Within a mean-field microkinetic model on optB88-vdW//rev-vdW-DF2 (worse than guessing on published processes), thermal ALD of Mo on Mo(110) from MoOCl4, then SiH(CH3)3 (doses: 10 Pa for 2 s then 100 Pa for 10 s, with 5 s purges) (remark: this model missed its lab check; some by-products' volatility is assumed; saturation is unsure, as dense layers rebuild the surface; no growth of Mo, with solid SiO2 favoured; that may be false, as this functional puts deposition too far uphill) is found to have a net GPC (Mo, 400 °C) of 0.00 atoms/nm².